Computed values

At the DFT-PBEsol level, Ni2Cu3Ag4 (C2/m) shows a density of states within about 0.4 eV of the Fermi energy of 0.592 states/eV per atom and an enthalpy of mixing ΔH_mix from the C2/m end members Ag4Cu5 and Ag4Ni5 of 8.396 meV/atom.
According to hybrid DFT (HSE06), vanadium on the Mn site in G-phase Al12Mn (1 in 4) has a density of states within about 0.4 eV of the Fermi energy of 0.259 states/eV per atom.
According to DFT (LDA), Ni6VNb (P-6m2) has a density of states within about 0.4 eV of the Fermi energy of 0.794 states/eV per atom.
At the DFT (r2SCAN) level, Nb on the W site (Nb_W) in Al5W (P6_322) (1 in 6) shows a density of states within about 0.4 eV of the Fermi energy of 0.173 states/eV per atom.
According to HISS, Si substituting for C in ZnC (P-3m1) (1 in 18) has a density of states within about 0.4 eV of the Fermi energy of 0.139 states/eV per atom.
At the HISS level, a neutral Bi-on-Sc antisite defect (Bi_Sc) in BiSn3Sc2 (I4_1/amd) (24-atom cell) shows a density of states within about 0.4 eV of the Fermi energy of 0.390 states/eV per atom.
According to HSE03, Sn on the Bi site (Sn_Bi) in BiSr4P2 (I-42d) (25% Sn) has a density of states within about 0.4 eV of the Fermi energy of 0.527 states/eV per atom.
According to r²SCAN+D3(BJ), a neutral Pt-on-B antisite defect (Pt_B) in Pt8CaSrB2 (P-31m) (36-atom cell) has a density of states within about 0.4 eV of the Fermi energy of 0.483 states/eV per atom.
At the DFT-PBEsol level, WV2 (Fd-3m) shows a density of states within about 0.4 eV of the Fermi energy of 0.672 states/eV per atom.
According to SG4, Au on the Ag site (Au_Ag) in Ag2Pt7La3 (C2/m) (1 in 6) has a density of states within about 0.4 eV of the Fermi energy of 0.574 states/eV per atom.
According to GFN1-xTB (tight binding), a neutral Si vacancy (V_Si) (next to 4 C) in Si4C3Sn (R3m) (32-atom cell) has a density of states within about 0.4 eV of the Fermi energy of 0.313 states/eV per atom.
According to hybrid DFT (HSE06), Pb substituting for Sb in Hf6GaSb2 (P-62m) (1 in 6) has a density of states within about 0.4 eV of the Fermi energy of 0.301 states/eV per atom.
At the HISS level, the neutral Au self-interstitial (Au_i) in AuPd5Sr8 (I-4) (28-atom cell) shows a density of states within about 0.4 eV of the Fermi energy of 0.385 states/eV per atom.
According to hybrid DFT (HSE06), Al3PtSr (Fmm2) has a density of states within about 0.4 eV of the Fermi energy of 0.387 states/eV per atom, a Hill-averaged shear modulus GH of 39.30 GPa, a Young's modulus E in the Hill approximation of 101.2 GPa, a Poisson's ratio (Voigt–Reuss–Hill average) of 0.287, an aggregate compressional wave velocity VP of 4.764 km/s and a polycrystalline transverse sound velocity of 2.602 km/s.
At the rVV10 level, Sb on the Pt site (Sb_Pt) in PtTiSe3Te (P3m1) (1 in 4) shows a density of states within about 0.4 eV of the Fermi energy of 0.570 states/eV per atom.
According to DFT (r2SCAN), a neutral S vacancy (V_S) (site 1 of 2) in Y4SiSeS2 (P2/m) (32-atom cell) has a density of states within about 0.4 eV of the Fermi energy of 0.342 states/eV per atom.
According to rMS-RPBEl, CrNb5CN5 (Pm) (remark: not the ground state) has a density of states within about 0.4 eV of the Fermi energy of 0.380 states/eV per atom, an electron spin polarization in an energy window around EF of 5.88 % and a maximum local spin moment of 2.916 μ_B.
According to AM05, AuNbTa (P4/nmm) has a density of states within about 0.4 eV of the Fermi energy of 0.720 states/eV per atom.
At the hybrid DFT (HSE06) level, Ru substituting for Pt (11-fold site) in Pt2Ge (P31m) (1 in 18) shows a density of states within about 0.4 eV of the Fermi energy of 0.247 states/eV per atom.
At the WC level, Ni3CuIrTa (R3m) shows a density of states within about 0.4 eV of the Fermi energy of 0.958 states/eV per atom.
At the DFT-PBEsol level, Rh9Nb2Sc (P4/mmm) shows a density of states within about 0.4 eV of the Fermi energy of 0.799 states/eV per atom, a Hill-averaged shear modulus GH of 144.0 GPa, a Young's modulus E in the Hill approximation of 363.1 GPa, an elastic stiffness constant C11 of 394.2 GPa, an elastic stiffness constant C12 of 182.8 GPa and an elastic stiffness constant C13 of 185.1 GPa.
According to DFT (r2SCAN), a neutral Sn vacancy (site 1 of 3) in Sr2CaZn3Sn4 (P-4m2) (30-atom cell) has a density of states within about 0.4 eV of the Fermi energy of 0.264 states/eV per atom.
According to r²SCAN+rVV10, Mn on the Cr site (Mn_Cr) (13-fold site) in RhCr5 (P4/mmm) (1 in 20) (remark: doubtful) has a density of states within about 0.4 eV of the Fermi energy of 0.596 states/eV per atom, an electron spin polarization in an energy window around EF of 73.85 %, a total spin moment per cell of 13.82 μ_B and a maximum local spin moment of 3.765 μ_B.
At the MVS level, a neutral Bi vacancy (V_Bi) in BiInSc4N2 (P-6m2) (32-atom cell) shows a density of states within about 0.4 eV of the Fermi energy of 0.468 states/eV per atom.
According to optB88-vdW, a neutral Pt vacancy (V_Pt) (next to 4 Ge) in PtNbGe (P2_1/m) (36-atom cell) has a density of states within about 0.4 eV of the Fermi energy of 0.594 states/eV per atom.
According to hybrid DFT (HSE06), Cu on the Ni site (Cu_Ni) in NiRh2Sc (P4/mmm) (1 in 8) has a density of states within about 0.4 eV of the Fermi energy of 0.715 states/eV per atom.
According to DFT-PBEsol, a neutral Sc-on-Sb antisite defect (Sc_Sb) in Sc3C2Sb (P6_3/mmc) (36-atom cell) has a density of states within about 0.4 eV of the Fermi energy of 0.536 states/eV per atom.
According to HISS, Cu4Pt3Fe (P-1) has a density of states within about 0.4 eV of the Fermi energy of 0.255 states/eV per atom, an electron spin polarization in an energy window around EF of -11.38 % and a maximum local spin moment of 3.425 μ_B.
At the DFT (LDA) level, Al2IrTa (P4/mmm) shows a density of states within about 0.4 eV of the Fermi energy of 0.272 states/eV per atom.
According to MS1, Au on the Ni site (Au_Ni) in Ga6Ni2Co (P-3m1) (1 in 8) has a density of states within about 0.4 eV of the Fermi energy of 0.493 states/eV per atom.
At the DFT-PBEsol level, Co substituting for Cu (site 2 of 4) in MnCu6Ga (Amm2) (1 in 24) shows a density of states within about 0.4 eV of the Fermi energy of 0.447 states/eV per atom, a total spin moment per cell of 0.035 μ_B and a maximum local spin moment of 3.633 μ_B.
At the DFT (r2SCAN) level, hexagonal CuS shows a density of states within about 0.4 eV of the Fermi energy of 0.320 states/eV per atom.